Calculations on monoclinic Ge2Si5 (#8) with r²SCAN yield a computed widest DOS gap near the Fermi level EF of 0.709 eV and a computed E_LUMO − E_HOMO of 0.709 eV.

With HISS, we obtain for the monoclinic ordered CoSn0.5Ge0.5(001) surface (#14) (8.1 Å film) a computed bandgap of 0.00 eV.

With r²SCAN, we obtain for the tetragonal InAl4PSb4(100) surface (#82) (14.4 Å film) an average nearest-neighbor distance of 2.574 Å, a geometric slab thickness excluding atomic radii of 13.76 Å and a shortest interatomic contact of 2.391 Å.

With PBEsol, we obtain for orthorhombic RbTl3Ta2S2Br10 (#25) (remark: doubtful: the cell and its end members may not have kept one structure) a Tl2TaSBr5–Rb2TaSBr5 mixing energy (I4mm endmembers as reference) of 1.163 meV/atom.

With r²SCAN, we obtain for the trigonal InGeO3(10-10) surface (#162) (13.9 Å film) an E_surf of 1.15 J m-2.

Calculations on V substituting for Hf in NaBiHf2O6 (C2/m) (1 in 6) with r²SCAN yield a cell parameter a of 11.09 Å, a b-axis lattice constant of 5.653 Å, a c-axis lattice parameter of 5.629 Å, an average distance from the dopant site to its 5 nearest neighbors of 1.911 Å and a volumetric strain based on volume per atom of -1.478 %.

With PBEsol, we obtain for rhombohedral Hf2Mn3Ga (#166) a cell parameter a of 4.853 Å and a c-axis lattice parameter of 12.40 Å.

Calculations on a germanium-for-tin substitution (Ge_Sn) in tetragonal Cu2Sn (#129) (1 in 8) with SG4 yield a density of states within about 0.4 eV of the Fermi energy of 0.320 states/eV per atom.

With LDA, we obtain for trigonal Mo4S5Se2Te (#156) a computed E_LUMO − E_HOMO of 0.000 eV.

Calculations on the tetragonal Hf4C3N(110) surface (#123) (6.9 Å film) with PBEsol yield a density of states within about 0.2 eV of the Fermi energy of 0.174 states/eV per atom.

With PBEsol, we obtain for orthorhombic RbUAuTe3 (#63) an average volume per atom of 32.4 Å^3/atom.

Calculations on a (100) slab of Ba2MgAsSb (about 10 Å thick (on the ordered crystal's own axes), with Sr for the outermost Ba) with LDA yield a computed minimum direct band gap of 0.691 eV.

Calculations on an isolated sheet of MnAs2F12 with r²SCAN yield a VBM depth below vacuum of 8.62 eV.

With r²SCAN, we obtain for a bromine-for-selenium substitution (Br_Se) in tetragonal Cs2NbSeCl5 (#107) (1 in 4) a substitution energy E_sub of -0.80 eV.

Calculations on Ba2MgCd (P4/mmm) with HSE06 yield a bulk modulus K of 17 GPa.

Calculations on monoclinic Ti2Sn3Se10 (#12) with r²SCAN+D3(BJ) yield an E_f of -0.73 eV/atom.

With PET-OMat-S (machine-learned potential), we obtain for the monoclinic CrIrNi(010) surface (#11) (6.2 Å film) an E_surf of 2.46 J m-2.

With HSE06, we obtain for the orthorhombic ScPtAl(001) surface (#62) (15.0 Å film) a computed bandgap of 0.00 eV.

With r²SCAN, we obtain for a neutral missing lead atom (v_Pb) (site 1 of 3) in monoclinic Pb4Sn4Se3Te5 (#8) (32-atom cell) an average outward displacement of the defect's nearest neighbors of 0.123 Å and a greatest distance moved by any host atom of 0.364 Å.

Calculations on a neutral missing hafnium atom (v_Hf) in tetragonal YHfGe (#129) (24-atom cell) with r²SCAN yield an average outward displacement of the defect's nearest neighbors of -0.091 Å and a greatest distance moved by any host atom of 0.250 Å.

With r²SCAN, we obtain for Tl2Pd3Se4 (Fmmm) an E_f of -0.44 eV/atom.

With MACE-MPA-0 (machine-learned potential), we obtain for an isolated sheet of trigonal Na2H6PtO6 (#147) (1 layer) (remark: doubtful: it includes the strain energy of another functional's geometry) an E_f of -1.20 eV/atom.

With PBEsol, we obtain for YPtP (P-6m2) a density of states within about 0.2 eV of the Fermi energy of 0.388 states/eV per atom and a Fermi velocity averaged over the Fermi surface of 5.346 10⁵ m/s.

Calculations on a bismuth-for-tellurium substitution (Bi_Te) (site 1 of 5) in orthorhombic Pb7HgTe8 (#47) (1 in 16) with r²SCAN yield a cell parameter a of 4.568 Å, a b-axis lattice constant of 6.494 Å, a c-axis lattice parameter of 18.31 Å, an average distance from the dopant site to its 6 nearest neighbors of 3.216 Å and a volumetric strain based on volume per atom of -0.402 %.